1. SnCu$_{4}$Sc [F$\bar{4}$3m], r2SCAN-optimized geometry: LAK (remark: the lattice has imaginary phonons at 295 K in one or more functionals) Fermi velocity averaged over the Fermi surface 4.11 ×10⁵ m/s
2. CH$_{3}$CH(CH)OH(ads) → CH$_{3}$C(CH)OH(ads) + H(ads) on the Rh(111) surface: harmonic transition-state theory on optB88-vdW//rev-vdW-DF2 (remark: the same calculation in rev-vdW-DF2 missed its lab check on barriers) log10 of the forward rate constant in s⁻¹ at 200 °C 9.0, log10 of the forward rate constant in s⁻¹ at 300 °C 9.8, log10 of the forward rate constant in s⁻¹ at 400 °C 10.4, log10 k$_{b}$ (s⁻¹ per site, unit coverages) at 300 °C 6.9